Simulation summary

Hf adatom on W(100) / r2SCAN+rVV10 (remark: the slab's magnetism may be an artefact) / energy change upon incorporation by exchange with a surface atom: -0.512 eV
single tungsten adatom on Cu(100) whose surface layer is a quarter Co / PBEsol (remark: a lower site may have been missed; the adatom is metastable, as it's lower once it enters or rearranges the surface; functionals disagree on its spin; the added element's arrangement is assumed) / energy change upon incorporation by exchange with a surface atom: -0.737 eV
individual tungsten adatom on a two-monolayer pseudomorphic silver film on Ru(0001) / r2SCAN+rVV10 (remark: the adatom is metastable, as it's lower once it enters or rearranges the surface; the adatom is partly embedded, or the surface buckles under it; the added element's arrangement is assumed) / energy change upon incorporation by exchange with a surface atom: -1.199 eV
Co adatom on Ir(110) / PBEsol / energy change upon incorporation by exchange with a surface atom: 0.391 eV
single Cu adatom on one layer of pseudomorphic Ru on Ta(110) / PBEsol (remark: the clean slab's structure differs between functionals; the added element's arrangement is assumed) / energy change upon incorporation by exchange with a surface atom: 0.450 eV